## W-Au compound W3Au (space group #223)
DFT (PBEsol) results
bulk modulus: 296 GPa

## Si (space group #206)
r2SCAN meta-GGA results
remark: without LO-TO splitting
ω_max(Γ): 454 cm⁻¹
lab value: Si (Fd-3m): highest zone-centre phonon 520 cm⁻¹ (Raman scattering)

## Ti2BiSb3 (space group Fmm2)
GAM results
calculated band gap: 0.00 eV

## NiAs-type BeSe, P = 2 GPa
GLLB-SC results
calculated band gap: 1.14 eV
lab value: BeSe (F-43m) at ambient pressure: band gap 4.2 eV

## Ni-Cu compound NiCu2 (space group #65)
PBEsol+SOC results
calculated band gap: 0.00 eV

## iridium ruthenium oxide Ir3RuO8 (space group #148)
r2SCAN meta-GGA results
formation energy per atom: -0.94 eV/atom

## scheelite-type MoCaO4 (space group #88), (001) biaxial strain, ε = +1%
DFT (PBEsol) results
relative change in the (001) interplanar spacing: -0.752 %

## MnPd2Ni (space group P4/mmm)
DFT-LDA results
remark: not the ground state
calculated band gap: 0.00 eV

## Ni8Y2SiGe (space group #71), (001) biaxial strain, ε = +1%
DFT (PBEsol) results
atomic volume: 13.5 Å^3/atom

## Ti-Cu-Ga compound Ti5Cu3Ga2 (space group #156)
DFT (PBEsol) results
net magnetic moment μ: 0.03 μB/atom

## cobalt nickel silver antimonide CoNiAgSb4 (space group #12), (010) biaxial strain, ε = +1%
DFT-LDA results
density of states within about 0.4 eV of the Fermi energy: 0.581 states/eV per atom

## Ca-Ir-Ga-Sn compound CaIrGaSn (space group #36), P = 1 GPa
r2SCAN meta-GGA results
density of states within about 0.2 eV of the Fermi energy: 0.448 states/eV per atom

## scandium iridium nickel germanide ScIrNiGe2 (space group #119)
DFT (PBEsol) results
theoretical density: 9.382 g cm⁻³
average nearest-neighbour interatomic distance: 2.510 Å
lattice parameter a: 3.882 Å
cell parameter along the c axis: 10.36 Å
mean bond length between the Ir site and its 4 nearest neighbours: 2.392 Å

## C10H4Cl5NO2S (space group #2), -2% uniaxial strain parallel to [001]
rVV10 results
strain energy: 0.202 meV/atom
σ_uniaxial (tensile > 0): -0.239 GPa

## WC-type NbN (space group #187), sheared by +1.5% between the [1-100] and [0001] axes
DFT (PBEsol) results
calculated band gap: 0.00 eV
lab value: unstrained NbN (δ, cubic, Fm-3m): band gap 0 eV (a metal, no gap)

## CdAu2SiSeTe3 (space group #1)
r2SCAN meta-GGA results
hole conductivity effective mass (directional harmonic mean): 0.866 mₑ